{"formula": "monoclinic HfO2", "sg": "P21/c, #14", "case": "(Y_Hf–C_O) defect complex, q = +3, 3-coordinate O site, point group C1", "xc": "HSE06 at r2SCAN's lattice", "mean distance from C to 2 O neighbours (for the defect's C) [Å]": 1.279}
{"formula": "InGaZnO4 (amorphous, low density, 5.24 g/cm³)", "case": "O atom (bonded to 2 In and 2 Zn; 3.67 Å from the defect) (the lower in coupling of 2 such) at interstitial H (charge +1; as a hydroxyl; nearest metals Zn at 2.5 Å, Zn at 2.5 Å, In at 2.8 Å, In at 2.8 Å and Ga at 2.9 Å)", "xc": "HSE06 on r2SCAN geometries", "remark": "such values missed their lab check; a learned potential made the glass; includes a lasting rearrangement of the glass", "quadrupole coupling C_Q of ¹⁷O [MHz]": 1.01}
{"formula": "CdZrO3 perovskite", "case": "R3c, relaxed at zero stress, pseudocubic axes a ≤ b ≤ c, monodomain, mechanically clamped response at 0 K", "xc": "GGA-PBEsol", "remark": "not checked against measurements", "lowest principal static permittivity": 25.9, "middle principal static permittivity": 25.9, "highest principal static permittivity": 34.1}
{"formula": "elementary step Si3H8* → SiH3SiH2* + SiH3* over silicon-terminated ZrSi2(021) indexed with c < a < b", "xc": "optB88-vdW//rev-vdW-DF2", "remark": "not checked against measurements; a pose with a barely broken bond is lower", "reaction energy (each species adsorbed separately) [eV]": -1.62}
{"formula": "4H-SiC", "case": "(V_Si–F_C) defect complex, 4H polytype, charge +1, spin 1, on the hexagonal site of Si and the quasi-cubic site of C, about Cs symmetry, nucleus: C with 4 Si at 1.88 to 1.90 Å, 2.98 Å from the atom with the most spin, mean of 4 alike", "xc": "r2SCAN on HSE06 geometries", "remark": "in a test radical the isotropic part was over 25% off the all-electron value", "isotropic ¹³C hyperfine coupling a [MHz]": 7.54, "axial ¹³C hyperfine coupling b (A∥ = a + 2b) [MHz]": 1.69}
{"formula": "gaseous SnEtCl3", "case": "name: trichloro(ethyl)tin", "xc": "binary-encounter-Bethe (BEB) theory on Hartree-Fock orbitals with an ωB97M-V threshold", "remark": "not checked against measurements", "peak total electron-impact ionization cross section [Å²]": 17.4, "electron energy at the peak of the ionization cross section [eV]": 71}
{"formula": "*CH3C(CH)CH → *CH3C(C)CH + *H on the Al/Sc-terminated Al3Sc(111) facet", "xc": "harmonic transition-state theory on optB88-vdW//rev-vdW-DF2", "remark": "the same calculation in rev-vdW-DF2 missed its lab check on barriers", "log10 of the forward rate constant in s⁻¹ (200 °C)": -0.8, "log10 of the forward rate constant in s⁻¹ (300 °C)": 1.7, "log10 of the forward rate constant in s⁻¹ (400 °C)": 3.4, "log10 of the backward rate constant in s⁻¹ (300 °C, per site at unit coverages)": 4.5}
{"formula": "La2NiGa10", "sg": "I4/mmm, #139", "case": "structure optimized with r2SCAN", "xc": "r2SCAN + SOC", "product ρλ of resistivity and mean free path (constant mean free path, along a) [×10⁻¹⁶ Ω m²]": 23.0, "product ρλ of resistivity and mean free path (constant mean free path, along c) [×10⁻¹⁶ Ω m²]": 64.4, "product ρλ of resistivity and mean free path (constant mean free path, from the conductivity's mean over directions) [×10⁻¹⁶ Ω m²]": 29.2}
{"formula": "reaction Ir(C2H4)2Cp(g) + 9 HCOOH(g) → Ir(s) + 18 CO(g) + 31/2 H2(g)", "xc": "optB88-vdW//rev-vdW-DF2", "remark": "this method missed its lab check, putting depositions too far uphill", "electronic reaction energy [eV]": 19.47, "reaction free energy with each gas at 1 bar (200 °C) [eV]": 0.10, "reaction free energy with each gas at 1 bar (300 °C) [eV]": -3.12, "reaction free energy with each gas at 1 bar (400 °C) [eV]": -6.36}
{"formula": "reaction Ti(CH3CH(CH3)O)3(NH)* + H* → Ti(CH3CH(CH3)O)2(NH)* + CH3CH(CH3)OH* on N/Ti-terminated TiN(100)", "xc": "rev-vdW-DF2", "remark": "the saddle is only one stage's, and another may be higher; DFT didn't follow the whole path", "Ti-O distance in the transition state (breaking bond) [Å]": 3.71, "O-H distance in the transition state (forming bond) [Å]": 0.99, "magnitude of the transition state's imaginary frequency (rigid slab) [cm-1]": 44, "net Bader charge on the adsorbate in the transition state [e]": -0.59, "zero-point correction to the forward barrier [eV]": 0.16}
{"formula": "(100) facet of LiF", "case": "reaction Li* + pyridine(g) → Li(py)* (py = pyridine) at a top Li atom (originally bonded to 5 F), in-plane supercell area: 1.18 nm2", "xc": "r2SCAN+rVV10", "remark": "not checked against measurements", "reaction energy of the ligand's uptake [eV]": -0.51}
{"formula": "Si(111), with one H on each top Si atom", "case": "band of the torsion of CH3 bonded to C (mixed with the Hf-N stretch of N bonded to two C and Hf; torsion of CH3 bonded to N; one mode per cell) at the reacting site after the step Si-H* + Hf(NEtMe)4 → Si-Hf(NEtMe)3* + HNEtMe, 1.2 nm² cell", "xc": "GGA-PBEsol", "remark": "not checked against measurements; the product may have lower forms; rough, from few k-points", "infrared intensity (per cell, summed over both in-plane directions) [km/mol]": 7.1}